Within HSE06, Pd_Al in w-AlN (charge-state-specific ground-state geometry) (remark: not checked against measurements) is found to have a variation in defect formation energy with Fermi level at the top of the valence band, charge state -1, isotropic volume change of -1.5% of 167 meV, a variation in defect formation energy with Fermi level at the top of the valence band, charge state -1, isotropic volume change of +1.5% of -164 meV, a formation enthalpy change of the defect in charge state -1 with +2% equibiaxial strain in the (001) plane, Fermi energy at the valence-band edge of -573 meV, a change in defect formation energy at -1% strain under uniaxial stress along [100] for charge state -1, most favorable orientation, Fermi level at the VBM of 72 meV and a change in defect formation energy at +1% strain under uniaxial stress along [100] for charge state -1, most favorable orientation, Fermi level at the VBM of -138 meV.
Interstitial Ag at the intrinsic stacking fault on (111) in Si (space group Fd-3m) (charge +1, relative to its lowest site in the bulk) was studied in PBEsol on rescaled r²SCAN geometries (VASP) (remark: not checked against measurements), where its E_site at d = 1.6 Å from the fault center (next to 6 Si) equals -0.217 eV.
gaseous InMe2(StBu) was studied in PBE0-D3(BJ), where its d(In-C), centre to ligand equals 2.151 Å, its d(In-S), centre to ligand equals 2.398 Å, its IAO partial charge of the central In atom equals 0.86 e and its q(In) of the central atom from Bader analysis equals 1.23 e.
Within CCSD(T)//ωB97X-D3(BJ), the gas-phase dissociative ionization e⁻ + tBuF → tBu + F⁺ + 2 e⁻ (parent molecule: tert-butyl fluoride) is found to have an Eth (thermochemical, 0 K) of 22.30 eV.
Within ωB97M-V//r²SCAN+rVV10, the reaction AlI* + 2 F* → AlF2I(g) at the added Al atom (originally bonded to 5 F) on α-AlF3 (01-12) surface with one additional AlF3 unit on it (surface area of 1.92 nm² per cell) (remark: not checked against measurements) is found to have an etch product desorption energy of 3.18 eV.
The etch step (*O)SiF3 + CH3F(g) → *OCH3 + SiF4(g) (CH3F breaking the last Si-O back bond; once the site has reacted with 2 HF) on α-cristobalite SiO2(101) with 4.9 × 10¹⁴ F atoms per cm² (surface area of 1.63 nm² per cell) was studied in RPBE//r²SCAN+rVV10 (remark: not checked against measurements), where its adsorption energy of the unreacted molecule (negative = exothermic) equals 0.10 eV, its ΔE (separated reactants → separated products) equals -0.50 eV, its reaction energy from the separated reactants to the adsorbed products, before desorption equals -0.27 eV and its desorption energy of the volatile product equals -0.23 eV.
Within HSE06-D3(BJ)//r²SCAN+rVV10, the reaction Si2H6(g) → Si2H5* + H* (dissociative adsorption) at the two atoms of one dimer (bare Si and bare Si) on clean Si(001)-(2×1) surface with one Sb substituted just below the reaction site (A = 2.36 nm² per surface cell) (remark: r2SCAN+rVV10 missed its lab check on barriers; its electronic state is in doubt) is found to have an activation energy from the adsorbed state of 0.41 eV, an ETS − E(separated reactants) of -0.37 eV, an energy barrier of the reverse step of 2.20 eV and an overall activation energy, largest rise from any state to a later one of 0.41 eV.
Within transition-state theory on r²SCAN+rVV10, the reaction Ru(EtCp)2 → C14H17Ru* + H* (by C-H scission, on the surface's metal atoms; Ru(EtCp)2 = bis(ethylcyclopentadienyl)ruthenium) at a full inhibitor layer of benzotriazole (bound by benzotriazole → C6H4N3* + ½ H2; 5.0 per nm²) on clean (100) surface of TiN (at a gas pressure of 10 Pa, in a 1.78 nm² simulation cell) (remark: not checked against measurements; from a constrained structure, not a true saddle; with estimated vibrations) is found to have an Arrhenius activation energy for reaction from the adsorbed state (250 °C) of 4.89 eV, a log10 of the pre-exponential factor for the reaction from the adsorbed state in s⁻¹ at 250 °C of 13.5, a log10 of the rate constant from the adsorbed state in s⁻¹ at 250 °C of -33.6 and a log10 of the reaction probability at 250 °C of -46.4.